Simulation summary

formula & symmetry & system & method & result \\
\hline
B$_6$MgNb$_2$ & P6/mmm & - & HSE & DOS within ~0.2 eV of E$_F$ 0.126 states/eV per atom \\
Ni$_2$Sc$_2$Zn & Immm & -2.25% biaxial strain in the (010) plane & r²SCAN & DOS within ~0.2 eV of E$_F$ 0.615 states/eV per atom; elastic strain energy 10.53 meV/atom; mean in-plane stress σ$_∥$ (positive = tensile) -4.611 GPa \\
Bi$_2$Ru & Pnnm & - & LDA (VWN) & DOS within ~0.2 eV of E$_F$ 0.284 states/eV per atom \\
ordered LaAgAl$_{0.5}$In$_{0.5}$Ga$_2$ & Pmm2 & - & LDA & DOS within ~0.2 eV of E$_F$ 0.322 states/eV per atom \\